Within r2SCAN on r2SCAN+rVV10 geometries, a surface Ru atom (bonded to 9 Ru, and to C of the adsorbate; level with the adsorbate-free surface's top heavy atom; one of 3 alike) beside reacted SiMe3(OEt) (split into C4H11OSi (on Ru) and CH3 (on Ru)) on clean Ru(0001) surface (adsorbed at an areal density of 0.99/nm²) (remark: other products may be lower) is found to have a Bader effective charge of ruthenium in the ground state of 0.06 e and a QTAIM charge of Ru in the presence of the core hole, including the hole's charge of -0.23 e.